| Crystal | Space group | Method | Remark | Formation energy [eV/atom] |
|---|---|---|---|---|
| In₂IClBr₄ | P1 | optB88-vdW | doubtful: it includes the strain energy of another functional's geometry | -1.10 |